Computed values

amorphous mixed oxide of indium, gallium and zinc in the atomic proportions 10:1:1, Ga atom (bonded to 4 O; 2.31 Å from the defect) at interstitial H (charge -1; as H on metal; nearest metals In at 1.9 Å, In at 2.1 Å, Ga at 2.3 Å, Ga at 2.6 Å and In at 2.8 Å) | DFT (r2SCAN) (remark: not checked against measurements; a learned potential made the glass; usually not the lowest form at this charge; without the cell's charged background, about 0.2 eV higher per unit of positive charge; with the core hole its sign may differ) | initial-state ΔBE(Ga 1s) vs. the Ga mean in the defect-free film -0.07 eV | ΔE_B(Ga 1s, initial state) with respect to the same site in the defect-free cell 0.01 eV
amorphous mixed oxide of indium, gallium and zinc in the atomic proportions 2:1:1, Ga atom (with a share of the trapped electrons; neighbours O at 1.88, 2.01, 2.02 and 2.04 Å; nearest metal Ga at 2.64 Å; 1.94 Å from the defect) at an O vacancy with one H 2.1 Å away (charge -1; as H on metal; the missing O was bonded to 2 Ga and 1 Zn; the metals nearest to the vacant site are Ga at 1.6 Å, Zn at 1.9 Å, Ga at 1.9 Å, Ga at 2.7 Å and Zn at 3.4 Å) | DFT (r2SCAN) (remark: not checked against measurements; a learned potential made the glass; it may ionize in a larger cell; metals trap two of the electrons, and in HSE06 such forms are almost never as stable as charge +1; without the cell's charged background, about 0.2 eV higher per unit of positive charge; with the core hole its sign may differ) | initial-state ΔBE(Ga 1s) vs. the Ga mean in the defect-free film 0.33 eV | ΔE_B(Ga 1s, initial state) with respect to the same site in the defect-free cell 0.10 eV
amorphous mixed oxide of indium, gallium and zinc in the atomic proportions 3:2:1, Ga atom (bonded to 4 O; 3.66 Å from the defect) at an O vacancy holding one H (charge -1; as H on metal; the missing O was bonded to 2 In and 2 Ga; nearest metals Ga at 1.6 Å, In at 2.1 Å, Ga at 2.2 Å, In at 2.8 Å and Zn at 3.4 Å) | DFT (r2SCAN) (remark: not checked against measurements; a learned potential made the glass; it may ionize in a larger cell; metals trap two of the electrons, and in HSE06 such forms are almost never as stable as charge +1; without the cell's charged background, about 0.2 eV higher per unit of positive charge; with the core hole its sign may differ) | initial-state ΔBE(Ga 1s) vs. the Ga mean in the defect-free film -0.01 eV | ΔE_B(Ga 1s, initial state) with respect to the same site in the defect-free cell 0.07 eV
a-InGaZnO4 cooled at a rate of 3 × 10¹² K/s, Ga atom (bonded to 4 O; 3.91 Å from the defect) at an O vacancy holding two H (charge +2; as one H on metal and a hydroxyl; the missing O was bonded to 2 In and 2 Zn; nearest metals In at 2.1 Å, In at 2.1 Å, Zn at 2.2 Å, Zn at 2.5 Å and Ga at 3.4 Å) | DFT (r2SCAN) (remark: not checked against measurements; a learned potential made the glass; without the cell's charged background, about 0.2 eV higher per unit of positive charge; with the core hole its sign may differ) | initial-state ΔBE(Ga 1s) vs. the Ga mean in the defect-free film 0.05 eV | ΔE_B(Ga 1s, initial state) with respect to the same site in the defect-free cell 0.08 eV
amorphous mixed oxide of indium, gallium and zinc in the atomic proportions 1:3:6, Ga atom (bonded to 5 O; 3.68 Å from the defect) at an O vacancy holding one H (charge +1; as H on metal; the missing O was bonded to 3 In and 1 Zn; nearest metals In at 2.2 Å, In at 2.5 Å, Zn at 2.5 Å, In at 2.5 Å and In at 3.0 Å) | DFT (r2SCAN) (remark: not checked against measurements; a learned potential made the glass; without the cell's charged background, about 0.2 eV higher per unit of positive charge; with the core hole its sign may differ) | initial-state ΔBE(Ga 1s) vs. the Ga mean in the defect-free film 0.03 eV | ΔE_B(Ga 1s, initial state) with respect to the same site in the defect-free cell 0.17 eV
amorphous GaZnO_x (Ga/Zn = 5/1), Ga atom (bonded to 4 O; to 5 O without the defect; 3.76 Å from the defect) at an O vacancy holding two H (charge 0; as two H on metals; the missing O was bonded to 3 Ga; nearest metals Ga at 1.7 Å, Ga at 1.9 Å, Ga at 2.0 Å, Ga at 3.2 Å and Zn at 3.2 Å) | DFT (r2SCAN) (remark: not checked against measurements; a learned potential made the glass; includes a lasting rearrangement of the glass; with the core hole its sign may differ) | initial-state ΔBE(Ga 1s) vs. the Ga mean in the defect-free film 0.19 eV | ΔE_B(Ga 1s, initial state) with respect to the same site in the defect-free cell 0.06 eV
amorphous InGaO_x (In/Ga = 1/5), Ga atom (bonded to 4 O; 3.69 Å from the defect) at an O vacancy (charge 0; the missing O was bonded to 3 Ga; nearest metals Ga at 1.5 Å, Ga at 1.6 Å, Ga at 2.3 Å, In at 3.5 Å and Ga at 3.7 Å) | DFT (r2SCAN) (remark: not checked against measurements; a learned potential made the glass; with the core hole its sign may differ) | initial-state ΔBE(Ga 1s) vs. the Ga mean in the defect-free film 0.41 eV | ΔE_B(Ga 1s, initial state) with respect to the same site in the defect-free cell 0.01 eV
amorphous mixed oxide of indium, gallium and zinc in the atomic proportions 1:4:1, Ga atom (bonded to 4 O; 3.30 Å from the defect) at interstitial H (charge +1; as a hydroxyl; nearest metals Zn at 2.4 Å, Ga at 2.5 Å, Ga at 2.5 Å, In at 2.7 Å and In at 2.8 Å) | DFT (r2SCAN) (remark: not checked against measurements; a learned potential made the glass; without the cell's charged background, about 0.2 eV higher per unit of positive charge; with the core hole its sign may differ) | initial-state ΔBE(Ga 1s) vs. the Ga mean in the defect-free film -0.48 eV | ΔE_B(Ga 1s, initial state) with respect to the same site in the defect-free cell 0.11 eV
amorphous Ga2O3, Ga atom (bonded to 5 O; 2.99 Å from the defect) at an O vacancy with one H 2.9 Å away (charge -1; as H on metal; the missing O was bonded to 3 Ga; the metals nearest to the vacant site are Ga at 1.3 Å, Ga at 1.6 Å, Ga at 2.6 Å, Ga at 3.5 Å and Ga at 3.5 Å) | DFT (r2SCAN) (remark: not checked against measurements; a learned potential made the glass; metals trap two of the electrons; without the cell's charged background, about 0.2 eV higher per unit of positive charge; with the core hole its sign may differ) | initial-state ΔBE(Ga 1s) vs. the Ga mean in the defect-free film 0.65 eV | ΔE_B(Ga 1s, initial state) with respect to the same site in the defect-free cell 0.46 eV
amorphous In-Ga-Zn oxide (In:Ga:Zn = 1:3:2), Ga atom (bonded to 4 O; 3.67 Å from the defect) at an O vacancy with one H 3.8 Å away (charge -1; as H on metal; the missing O was bonded to 3 Ga; the metals nearest to the vacant site are Ga at 1.4 Å, In at 2.1 Å, Zn at 2.4 Å, Ga at 3.3 Å and Ga at 3.4 Å) | DFT (r2SCAN) (remark: not checked against measurements; a learned potential made the glass; metals trap two of the electrons, and in HSE06 such forms are almost never as stable as charge +1; without the cell's charged background, about 0.2 eV higher per unit of positive charge; with the core hole its sign may differ) | initial-state ΔBE(Ga 1s) vs. the Ga mean in the defect-free film 0.18 eV | ΔE_B(Ga 1s, initial state) with respect to the same site in the defect-free cell 0.12 eV
amorphous In-Ga oxide (In:Ga = 3:1), Ga atom (bonded to 5 O; 2.67 Å from the defect) at interstitial H (charge -1; as a hydroxyl; nearest metals In at 2.5 Å, Ga at 2.7 Å, In at 2.8 Å, In at 2.8 Å and In at 3.1 Å) | DFT (r2SCAN) (remark: not checked against measurements; a learned potential made the glass; metals trap two of the electrons, and in HSE06 such forms are almost never as stable as charge +1; without the cell's charged background, about 0.2 eV higher per unit of positive charge; with the core hole its sign may differ) | initial-state ΔBE(Ga 1s) vs. the Ga mean in the defect-free film -0.04 eV | ΔE_B(Ga 1s, initial state) with respect to the same site in the defect-free cell -0.02 eV
amorphous GaZnO_x (Ga/Zn = 1/1), Ga atom (with a share of the trapped electrons; neighbours O at 1.85, 1.88 and 2.09 Å; nearest metal Ga at 2.52 Å; 1.67 Å from the defect) at an O vacancy holding one H (charge -1; as H on metal; the missing O was bonded to 2 Ga and 1 Zn; nearest metals Ga at 1.2 Å, Ga at 1.7 Å, Zn at 2.7 Å, Ga at 3.5 Å and Zn at 3.6 Å) | DFT (r2SCAN) (remark: not checked against measurements; a learned potential made the glass; metals trap two of the electrons; without the cell's charged background, about 0.2 eV higher per unit of positive charge; with the core hole its sign may differ) | initial-state ΔBE(Ga 1s) vs. the Ga mean in the defect-free film 0.44 eV | ΔE_B(Ga 1s, initial state) with respect to the same site in the defect-free cell 0.06 eV
amorphous InGaO_x (In/Ga = 2/1), Ga atom (bonded to 4 O; 1.99 Å from the defect) at an O vacancy (charge +2; the missing O was bonded to 2 In and 1 Ga; nearest metals Ga at 2.0 Å, In at 2.3 Å, In at 2.6 Å, Ga at 2.9 Å and Ga at 3.7 Å) | DFT (r2SCAN) (remark: not checked against measurements; a learned potential made the glass; without the cell's charged background, about 0.2 eV higher per unit of positive charge; with the core hole its sign may differ) | initial-state ΔBE(Ga 1s) vs. the Ga mean in the defect-free film 0.15 eV | ΔE_B(Ga 1s, initial state) with respect to the same site in the defect-free cell 0.45 eV
amorphous In-Ga-Zn oxide (In:Ga:Zn = 2:3:1), Ga atom (neighbours O at 1.82, 1.82, 1.82 and 1.91 Å; nearest metal Zn at 3.04 Å; 2.25 Å from the defect) at an O vacancy (charge +2; the missing O was bonded to 2 In, 1 Ga and 1 Zn; nearest metals In at 2.1 Å, Ga at 2.2 Å, In at 2.3 Å, Zn at 2.6 Å and In at 3.2 Å) | DFT (r2SCAN) (remark: not checked against measurements; a learned potential made the glass; without the cell's charged background, about 0.2 eV higher per unit of positive charge; with the core hole its sign may differ) | initial-state ΔBE(Ga 1s) vs. the Ga mean in the defect-free film 0.12 eV | ΔE_B(Ga 1s, initial state) with respect to the same site in the defect-free cell 0.41 eV
amorphous Ga-Zn oxide (Ga:Zn = 2:1), Ga atom (bonded to 4 O; 3.76 Å from the defect) at an O vacancy (charge +2; the missing O was bonded to 2 Ga and 1 Zn; nearest metals Zn at 1.9 Å, Ga at 1.9 Å, Ga at 3.0 Å, Zn at 3.3 Å and Ga at 3.5 Å) | DFT (r2SCAN) (remark: not checked against measurements; a learned potential made the glass; without the cell's charged background, about 0.2 eV higher per unit of positive charge; with the core hole its sign may differ) | initial-state ΔBE(Ga 1s) vs. the Ga mean in the defect-free film 0.03 eV | ΔE_B(Ga 1s, initial state) with respect to the same site in the defect-free cell -0.03 eV
amorphous InGaO_x (In/Ga = 1/1), Ga atom (bonded to 5 O; 3.27 Å from the defect) at an O vacancy (charge +2; the missing O was bonded to 3 In and 1 Ga; nearest metals In at 2.0 Å, In at 2.1 Å, Ga at 2.3 Å, In at 2.5 Å and Ga at 3.3 Å) | DFT (r2SCAN) (remark: not checked against measurements; a learned potential made the glass; without the cell's charged background, about 0.2 eV higher per unit of positive charge; with the core hole its sign may differ) | initial-state ΔBE(Ga 1s) vs. the Ga mean in the defect-free film -0.24 eV | ΔE_B(Ga 1s, initial state) with respect to the same site in the defect-free cell 0.17 eV
amorphous mixed oxide of indium, gallium and zinc in the atomic proportions 3:1:1, Ga atom (bonded to 3 O; to 4 O without the defect; 3.12 Å from the defect) at interstitial H (charge -1; as a hydroxyl; nearest metals In at 2.7 Å, In at 2.7 Å, In at 2.7 Å, In at 2.8 Å and Ga at 3.1 Å) | DFT (r2SCAN) (remark: not checked against measurements; a learned potential made the glass; metals trap two of the electrons, and in HSE06 such forms are almost never as stable as charge +1; includes a lasting rearrangement of the glass; without the cell's charged background, about 0.2 eV higher per unit of positive charge; with the core hole its sign may differ) | initial-state ΔBE(Ga 1s) vs. the Ga mean in the defect-free film 0.45 eV | ΔE_B(Ga 1s, initial state) with respect to the same site in the defect-free cell 0.83 eV
amorphous GaZnO_x (Ga/Zn = 1/2), Ga atom (bonded to 4 O; 3.98 Å from the defect) at an O vacancy (charge +2; the missing O was bonded to 1 Ga and 2 Zn; nearest metals Zn at 1.7 Å, Ga at 2.6 Å, Zn at 3.1 Å, Zn at 3.2 Å and Ga at 3.3 Å) | DFT (r2SCAN) (remark: not checked against measurements; a learned potential made the glass; without the cell's charged background, about 0.2 eV higher per unit of positive charge; with the core hole its sign may differ) | initial-state ΔBE(Ga 1s) vs. the Ga mean in the defect-free film -0.43 eV | ΔE_B(Ga 1s, initial state) with respect to the same site in the defect-free cell -0.12 eV
amorphous mixed oxide of indium, gallium and zinc in the atomic proportions 1:1:4, Ga atom (bonded to 4 O; 3.08 Å from the defect) at an O vacancy holding two H (charge 0; as two H on metals; the missing O was bonded to 2 In and 2 Zn; nearest metals In at 2.0 Å, Zn at 2.1 Å, Zn at 2.2 Å, In at 2.9 Å and Ga at 3.1 Å) | DFT (r2SCAN) (remark: not checked against measurements; a learned potential made the glass; with the core hole its sign may differ) | initial-state ΔBE(Ga 1s) vs. the Ga mean in the defect-free film 0.35 eV | ΔE_B(Ga 1s, initial state) with respect to the same site in the defect-free cell 0.40 eV
amorphous mixed oxide of indium, gallium and zinc in the atomic proportions 1:2:1, Ga atom (bonded to 4 O and 1 H; to 4 O without the defect; 1.86 Å from the defect) at interstitial H (charge -1; as H on metal; nearest metals Zn at 1.6 Å, Ga at 1.9 Å, Ga at 3.0 Å, Ga at 3.1 Å and Ga at 3.2 Å) | DFT (r2SCAN) (remark: not checked against measurements; a learned potential made the glass; usually not the lowest form at this charge; without the cell's charged background, about 0.2 eV higher per unit of positive charge; with the core hole its sign may differ) | initial-state ΔBE(Ga 1s) vs. the Ga mean in the defect-free film 0.07 eV | ΔE_B(Ga 1s, initial state) with respect to the same site in the defect-free cell -0.07 eV
amorphous mixed oxide of indium, gallium and zinc in the atomic proportions 2:1:3, Ga atom (bonded to 5 O; to 4 O without the defect; 2.38 Å from the defect) at an O vacancy (charge +2; the missing O was bonded to 1 Ga and 2 Zn; nearest metals Zn at 2.0 Å, Ga at 2.4 Å, Zn at 2.7 Å, Zn at 2.8 Å and Ga at 3.3 Å) | DFT (r2SCAN) (remark: not checked against measurements; a learned potential made the glass; includes a lasting rearrangement of the glass; without the cell's charged background, about 0.2 eV higher per unit of positive charge; with the core hole its sign may differ) | initial-state ΔBE(Ga 1s) vs. the Ga mean in the defect-free film 0.62 eV | ΔE_B(Ga 1s, initial state) with respect to the same site in the defect-free cell 0.78 eV
amorphous In-Ga-Zn oxide (In:Ga:Zn = 3:1:2), Ga atom (bonded to 4 O; 3.80 Å from the defect) at an O vacancy holding one H (charge -1; as H on metal; the missing O was bonded to 1 In and 2 Zn; nearest metals Zn at 1.8 Å, Zn at 2.0 Å, In at 2.1 Å, In at 3.3 Å and Ga at 3.4 Å) | DFT (r2SCAN) (remark: not checked against measurements; a learned potential made the glass; it may ionize in a larger cell; metals trap two of the electrons, and in HSE06 such forms are almost never as stable as charge +1; without the cell's charged background, about 0.2 eV higher per unit of positive charge; with the core hole its sign may differ) | initial-state ΔBE(Ga 1s) vs. the Ga mean in the defect-free film 0.14 eV | ΔE_B(Ga 1s, initial state) with respect to the same site in the defect-free cell 0.02 eV